Computed values

We ran HSE06 on PbCaSiO$_{5}$ (C2/c) and found that its calculated electronic band gap is 3.31 eV. We ran HSE06 on Y$_{3}$Sb$_{5}$O$_{12}$ (P4mm) and found that its calculated electronic band gap is 0.17 eV. We ran HSE06+D3 on Sn3SbI5Cl4 (P-1) and found that its calculated electronic band gap is 2.90 eV. We ran HSE06 on InScCu$_{2}$Ba$_{3}$O$_{5}$Te$_{2}$ (C2/m) and found that its calculated electronic band gap is 1.62 eV. When Ga$_{2}$CdMg$_{2}$BaGe$_{2}$O$_{10}$F$_{2}$ (C2) is calculated with HSE06, the calculated electronic band gap is 4.57 eV. We ran TASK on GaAgCl$_{4}$ (P-42c) and found that its calculated electronic band gap is 4.81 eV. We ran HSE06 on RaAg2GeSe4 (I-42m) and found that its calculated electronic band gap is 0.96 eV. When La$_{2}$BaTe$_{4}$ (I-42d) is calculated with HSE06, the calculated electronic band gap is 1.88 eV. When Na$_{2}$Si$_{25}$C$_{24}$H$_{15}$I (P1) is calculated with HSE06, the calculated electronic band gap is 3.72 eV. When SiS$_{2}$ (P4$_{2}$/nmc) is calculated with DD-RSH-CAM, the calculated electronic band gap is 3.22 eV. When W$_{3}$V$_{2}$O$_{14}$ (R-3m) is calculated with HSE06, the calculated electronic band gap is 3.37 eV. We ran PBE0 on BeZnF$_{4}$ (I4$_{1}$/amd) and found that its calculated electronic band gap is 8.89 eV. When Sc$_{2}$BeTe$_{4}$ (Fd-3m) is calculated with r2SCAN+rVV10, the calculated electronic band gap is 0.00 eV. We ran HSEsol on In$_{16}$Se$_{7}$S$_{16}$F (Pm) and found that its calculated electronic band gap is 2.28 eV. When MoTa$_{7}$K$_{8}$O$_{23}$N (P4mm) is calculated with r2SCANh, the calculated electronic band gap is 2.54 eV. When Nb$_{2}$Hf$_{3}$Sb$_{3}$ (P4/nmm) is calculated with r2SCAN, the calculated electronic band gap is 0.00 eV. We ran HSE06 on NaZn2AlO4 (Pmn21) and found that its calculated electronic band gap is 4.06 eV. We ran r2SCAN on NiIn3 (Pnma) and found that its calculated electronic band gap is 0.00 eV. We ran HSEsol on AlMg$_{13}$Te$_{7}$Se$_{7}$ (R3) and found that its calculated electronic band gap is 1.16 eV. When SnSe (Imm2) is calculated with HSE06, the calculated electronic band gap is 0.00 eV. In experiments on SnSe (orthorhombic distorted rocksalt), the band gap is 0.9 eV. When inverse spinel Fe$_{2}$MgO$_{4}$ (Imma) is calculated with HSE06, the calculated electronic band gap is 2.67 eV. We ran HSE06 on CuLu$_{2}$CsTeSe$_{3}$ (Cmcm) and found that its calculated electronic band gap is 1.34 eV. We ran DD-r2SCANH with spin-orbit coupling on Al$_{2}$In$_{2}$LiAs$_{3}$Se$_{2}$ (I-4m2) and found that its calculated electronic band gap is 2.03 eV. When NiW$_{4}$Si$_{8}$P$_{16}$ (R3m) is calculated with HSE06, the calculated electronic band gap is 1.07 eV.